1. chlorine at the Σ5 (210)[001] symmetric tilt grain boundary in bcc molybdenum, 0.89 nm² per solute atom: RPBE (remark: only its sign in r2SCAN was checked against measurements) change in ideal work of separation per segregant atom, Rice-Wang thermodynamic model, segregant at its most favourable site on either fracture surface (negative if embrittling) -4.10 eV